At the transition-state theory with Eckart tunneling on ωB97M-V//ωB97X-D3(BJ) level, the gas-phase reaction Hf(N(CH3)2)3Cp + HOSiH2OSiH2OH → Hf(OSiH2OSiH2OH)(N(CH3)2)3 + CpH (second reactant: a molecular model of a pair of neighbouring silanols; surface modeled: silica) (remark: not checked against measurements; a proton relay through the neighboring OH wasn't searched, and can be far lower; another of the model's groups binds in the highest saddle, which may lie too low) shows a log10 of the reaction probability per collision (100 °C, high-pressure limit) of -9.6, a log10 of the reaction probability per collision (200 °C, high-pressure limit) of -9.3, a log10 of the reaction probability per collision (300 °C, high-pressure limit) of -9.0 and a log10 of the reaction probability per collision (400 °C, high-pressure limit) of -8.8.

At the transition-state theory with Eckart tunneling on ωB97M-V//ωB97X-D3(BJ) level, the gas-phase silylation CrO2Cl2 + SiH4 → CrO2(SiH3)Cl + HCl (remark: not checked against measurements; a lower saddle may exist) shows a log10 of the reaction probability per collision (100 °C, high-pressure limit) of -25.7, a log10 of the reaction probability per collision (200 °C, high-pressure limit) of -21.1, a log10 of the reaction probability per collision (300 °C, high-pressure limit) of -18.0 and a log10 of the reaction probability per collision (400 °C, high-pressure limit) of -15.9.

At the transition-state theory with Eckart tunneling on ωB97M-V//ωB97X-D3(BJ) level, the gas-phase formation of SiCl3OOH and HCl from SiCl4 and H2O2 by protonolysis (remark: this method missed its lab check on rates) shows a log10 of the reaction probability per collision (100 °C, high-pressure limit) of -18.6, a log10 of the reaction probability per collision (200 °C, high-pressure limit) of -15.7, a log10 of the reaction probability per collision (300 °C, high-pressure limit) of -13.7 and a log10 of the reaction probability per collision (400 °C, high-pressure limit) of -12.3.

At the transition-state theory with Eckart tunneling on ωB97M-V//ωB97X-D3(BJ) level, the gas-phase ligand exchange Nb((CH3)3CN)(N(CH3)2)3 + AlH3 → NbH((CH3)3CN)(N(CH3)2)2 + AlH2(N(CH3)2) (remark: not checked against measurements; in ωB97M-V at 300 °C it's limited by collisions, so only an upper bound; overstated, as the saddle lies below the reactants; the pair may be trapped as a complex) shows a log10 of the reaction probability per collision (100 °C, high-pressure limit) of 0.0, a log10 of the reaction probability per collision (200 °C, high-pressure limit) of 0.0, a log10 of the reaction probability per collision (300 °C, high-pressure limit) of 0.0 and a log10 of the reaction probability per collision (400 °C, high-pressure limit) of 0.0.

At the transition-state theory with Eckart tunneling on ωB97M-V//ωB97X-D3(BJ) level, the homogeneous gas-phase silylation step TiI4 + SiH2Cl2 → Ti(SiHCl2)I3 + HI (remark: not checked against measurements) shows a log10 of the reaction probability per collision (100 °C, high-pressure limit) of -30.0, a log10 of the reaction probability per collision (200 °C, high-pressure limit) of -24.6, a log10 of the reaction probability per collision (300 °C, high-pressure limit) of -21.0 and a log10 of the reaction probability per collision (400 °C, high-pressure limit) of -18.5.

According to transition-state theory on ωB97M-V//r2SCAN+rVV10, the reaction [C4H9O3P]H* + HfCl4 → [C4H9O3P]HfCl3* + HCl at a full inhibitor layer of butylphosphonic acid (bound by BuPO3H2 + OH* → PC4H10O3* + H2O; 0.7 per nm²) on SiOCH, modeled as methylated amorphous SiO2 with 2.8 Si-CH3 and 1.4 OH per nm² (in-plane cell area 1.45 nm², pressure of the gas 10 Pa) (remark: not checked against measurements; no saddle was found; one patch of a glass that a learned potential made; the products lie above the transition state; the slab may have a lower form; with estimated vibrations) has a log10 of the reaction probability per collision (250 °C) of 0.0.

At the transition-state theory on optB88-vdW//r2SCAN+rVV10 level, the reaction [C2H3O2]* + Mo(C6H6)2 → [C2H3O2]Mo(C6H6)* + C6H6 at a full inhibitor layer of acetic acid (bound by AcOH + OH* → C2H3O2* + H2O; 5.4 per nm²), less one molecule per cell, on a-Al2O3 (7.2 OH/nm²) (in-plane cell area 1.11 nm², pressure of the gas 10 Pa) (remark: not checked against measurements; a lower path may exist; a structure isn't fully relaxed; from a constrained structure, not a true saddle; one patch of a glass that a learned potential made; the constraint may raise the top; the reference layer relaxed to a lower form; the slab has a lower form; the true top may be higher; with estimated vibrations) shows a log10 of the reaction probability per collision (250 °C) of -18.7.

At the transition-state theory on r2SCAN+rVV10 level, the reaction Mo(PhEt)2 → C16H19Mo* + H* (by C-H scission; Mo(PhEt)2 = bis(ethylbenzene)molybdenum) at a full inhibitor layer of bis(dimethylamino)dimethylsilane (bound by SiMe2(NMe2)2 → SiC4H12N* + C2H6N*; 1.3 per nm²), less one molecule per cell, on pristine W(110) (in-plane cell area 1.48 nm², pressure of the gas 10 Pa) (remark: not checked against measurements; a structure isn't fully relaxed; with estimated vibrations) shows a log10 of the reaction probability per collision (250 °C) of 0.0.

At the transition-state theory on r2SCAN+rVV10 level, the reaction [C2H5O]* + Ru(EtCp)2 → EtCp* + [C2H5O]Ru(EtCp) (Ru(EtCp)2 = bis(ethylcyclopentadienyl)ruthenium) at a full inhibitor layer of ethanol (bound by EtOH → C2H5O* + ½ H2; 6.7 per nm²), less one molecule per cell, on clean TiN(100) (in-plane cell area 1.78 nm², pressure of the gas 10 Pa) (remark: not checked against measurements; a lower path may exist; from a constrained structure, not a true saddle; with estimated vibrations) shows a log10 of the reaction probability per collision (250 °C) of -54.1.

According to transition-state theory on optB88-vdW//r2SCAN+rVV10, the reaction MoO2Cl2 → MoO2Cl2* (between the inhibitors) at a full inhibitor layer of butanal (bound by butanal → C4H7O* + ½ H2; 5.9 per nm²) on bare Mo(110) (1.54 nm² cell, gas at 10 Pa) (remark: not checked against measurements; from a constrained structure, not a true saddle; the top may be a constrained point on the way into the layer; with estimated vibrations) has a log10 of the reaction probability per collision (400 °C) of -10.2.

According to transition-state theory with Eckart tunneling on ωB97M-V//ωB97X-D3(BJ), the gas-phase reaction MoO2Br2 + HOSiH2OSiH2OH → MoO(OSiH2OSiH2OH)(OH)Br2 (path: proton relay through the neighboring OH; second reactant: a molecular model of a pair of neighbouring silanols; surface modeled: silica) (remark: not checked against measurements; the direct proton transfer may be lower) has a log10 of the reaction probability per collision (100 °C, high-pressure limit) of -13.9, a log10 of the reaction probability per collision (200 °C, high-pressure limit) of -12.7, a log10 of the reaction probability per collision (300 °C, high-pressure limit) of -11.8 and a log10 of the reaction probability per collision (400 °C, high-pressure limit) of -11.2.

At the transition-state theory on rev-vdW-DF2//r2SCAN+rVV10 level, the reaction [C4H9O3P]H* + Ru(EtCp)2 → [C4H9O3P]Ru(EtCp)* + EtCpH (Ru(EtCp)2 = bis(ethylcyclopentadienyl)ruthenium) at a full inhibitor layer of butylphosphonic acid (bound by BuPO3H2 + OH* → PC4H10O3* + H2O; 5.6 per nm²) on Cu2O(100) model of the Cu native oxide, with 5.6 bridging OH sites per nm² (in-plane cell area 1.43 nm², pressure of the gas 10 Pa) (remark: not checked against measurements; a surface atom is drawn up, over an unknown barrier; from a constrained structure, not a true saddle; with estimated vibrations) shows a log10 of the reaction probability per collision (250 °C) of -80.7.

According to transition-state theory on optB88-vdW//r2SCAN+rVV10, the reaction C2H3O2* + H2O → AcOH + OH* at a full inhibitor layer of acetic acid (bound by AcOH + OH* → C2H3O2* + H2O; 3.4 per nm²) on amorphous WO3 slab with a surface OH density of 4.1 per nm², modeling the native oxide on tungsten (in-plane cell area 1.46 nm², pressure of the gas 10 Pa) (remark: r2SCAN+rVV10 missed its lab check on layers' densities and losses; a higher saddle may lie on the way; one patch of a glass that a learned potential made) has a log10 of the reaction probability per collision (250 °C) of -13.4.

According to transition-state theory with Eckart tunneling on ωB97M-V//ωB97X-D3(BJ), the formation of Ga(CH2)(CH3)2 and H2O from Ga(CH3)3 and OH via gas-phase abstraction (remark: in ωB97M-V at 300 °C it's limited by collisions, so only an upper bound; overstated, as the saddle lies below the reactants) has a log10 of the reaction probability per collision (100 °C, high-pressure limit) of 0.0, a log10 of the reaction probability per collision (200 °C, high-pressure limit) of 0.0, a log10 of the reaction probability per collision (300 °C, high-pressure limit) of -0.1 and a log10 of the reaction probability per collision (400 °C, high-pressure limit) of -0.3.

At the transition-state theory with Eckart tunneling on ωB97M-V//ωB97X-D3(BJ) level, the gas-phase reaction HfCl4 + HOSiH2OSiH2OH → Hf(OSiH2OSiH2OH)Cl3 + HCl (path: direct proton transfer from the second OH; second reactant: a molecular model of a pair of neighbouring silanols; surface modeled: silica) (remark: not checked against measurements; overstated, as the saddle lies below the reactants) shows a log10 of the reaction probability per collision (100 °C, high-pressure limit) of 0.0, a log10 of the reaction probability per collision (200 °C, high-pressure limit) of -0.2, a log10 of the reaction probability per collision (300 °C, high-pressure limit) of -1.0 and a log10 of the reaction probability per collision (400 °C, high-pressure limit) of -1.7.

According to transition-state theory with Eckart tunneling on ωB97M-V//ωB97X-D3(BJ), the gas-phase oxidative addition CoCp(CO) + CH3OH → CoH(CH3O)Cp(CO) (remark: this method missed its lab check on rates; needs a change of spin, so may be far slower; may be far slower at low pressure) has a log10 of the reaction probability per collision (100 °C, singlet path, high-pressure limit) of -20.5, a log10 of the reaction probability per collision (200 °C, singlet path, high-pressure limit) of -17.5, a log10 of the reaction probability per collision (300 °C, singlet path, high-pressure limit) of -15.5 and a log10 of the reaction probability per collision (400 °C, singlet path, high-pressure limit) of -14.1.

At the transition-state theory with Eckart tunneling on ωB97M-V//ωB97X-D3(BJ) level, the gas-phase formation of Hf(HCOO)Cl3 and HCl from HfCl4 and HCOOH by protonolysis (remark: this method missed its lab check on rates) shows a log10 of the reaction probability per collision (100 °C, high-pressure limit) of -5.4, a log10 of the reaction probability per collision (200 °C, high-pressure limit) of -5.2, a log10 of the reaction probability per collision (300 °C, high-pressure limit) of -5.0 and a log10 of the reaction probability per collision (400 °C, high-pressure limit) of -4.9.

According to transition-state theory with Eckart tunneling on ωB97M-V//ωB97X-D3(BJ), the gas-phase abstraction Ru(cymene)(chd) + OH → Ru(cyclo[C(CH(CH3)2)CHCHC(CH2)CHCH])(chd) + H2O (chd: 1,3-cyclohexadiene, cymene: p-cymene) (remark: not checked against measurements; overstated, as the saddle lies below the reactants) has a log10 of the reaction probability per collision (100 °C, high-pressure limit) of 0.0, a log10 of the reaction probability per collision (200 °C, high-pressure limit) of -0.1, a log10 of the reaction probability per collision (300 °C, high-pressure limit) of -0.4 and a log10 of the reaction probability per collision (400 °C, high-pressure limit) of -0.9.

According to transition-state theory with Eckart tunneling on ωB97M-V//ωB97X-D3(BJ), the formation of ReCl4 and HCl from ReCl5 and a free H atom via gas-phase abstraction (remark: not checked against measurements; strong spin-orbit coupling is left out) has a log10 of the reaction probability per collision (100 °C, high-pressure limit) of -3.5, a log10 of the reaction probability per collision (200 °C, high-pressure limit) of -3.3, a log10 of the reaction probability per collision (300 °C, high-pressure limit) of -3.2 and a log10 of the reaction probability per collision (400 °C, high-pressure limit) of -3.0.

At the transition-state theory with Eckart tunneling on ωB97M-V//ωB97X-D3(BJ) level, the homogeneous gas-phase silylation step SiHCl3 + SiH2Cl2 → SiHCl2SiHCl2 + HCl (remark: not checked against measurements) shows a log10 of the reaction probability per collision (100 °C, high-pressure limit) of -42.1, a log10 of the reaction probability per collision (200 °C, high-pressure limit) of -34.3, a log10 of the reaction probability per collision (300 °C, high-pressure limit) of -29.2 and a log10 of the reaction probability per collision (400 °C, high-pressure limit) of -25.5.

At the transition-state theory with Eckart tunneling on ωB97M-V//ωB97X-D3(BJ) level, the gas-phase reaction Si(CH3)3(N(CH3)2) + SiCl(OSiH3)3 → SiCl(CH3)3 + Si(OSiH3)3(N(CH3)2) (second reactant: a molecular model of a chloride; surface modeled: silica) (remark: not checked against measurements; part of the path wasn't followed, so the barrier may be higher) shows a log10 of the reaction probability per collision (100 °C, high-pressure limit) of -22.6, a log10 of the reaction probability per collision (200 °C, high-pressure limit) of -19.8, a log10 of the reaction probability per collision (300 °C, high-pressure limit) of -18.0 and a log10 of the reaction probability per collision (400 °C, high-pressure limit) of -16.7.

At the transition-state theory with Eckart tunneling on ωB97M-V//ωB97X-D3(BJ) level, the homogeneous gas-phase silylation step NbBr5 + SiH4 → Nb(SiH3)Br4 + HBr (remark: not checked against measurements) shows a log10 of the reaction probability per collision (100 °C, high-pressure limit) of -19.5, a log10 of the reaction probability per collision (200 °C, high-pressure limit) of -16.2, a log10 of the reaction probability per collision (300 °C, high-pressure limit) of -14.0 and a log10 of the reaction probability per collision (400 °C, high-pressure limit) of -12.4.

According to transition-state theory with Eckart tunneling on ωB97M-V//ωB97X-D3(BJ), the insertion SiH2I2(g) + SiCl2(g) → SiH2ISiCl2I(g) (remark: this method missed its lab check on rates; may be far slower at low pressure) has a log10 of the reaction probability per collision (100 °C, high-pressure limit) of -11.4, a log10 of the reaction probability per collision (200 °C, high-pressure limit) of -10.2, a log10 of the reaction probability per collision (300 °C, high-pressure limit) of -9.4 and a log10 of the reaction probability per collision (400 °C, high-pressure limit) of -8.8.

At the transition-state theory with Eckart tunneling on ωB97M-V//ωB97X-D3(BJ) level, gas-phase ligand exchange between WF6 and BCl3 to form WClF5 and BCl2F (remark: not checked against measurements) shows a log10 of the reaction probability per collision (100 °C, high-pressure limit) of -15.1, a log10 of the reaction probability per collision (200 °C, high-pressure limit) of -12.8, a log10 of the reaction probability per collision (300 °C, high-pressure limit) of -11.4 and a log10 of the reaction probability per collision (400 °C, high-pressure limit) of -10.3.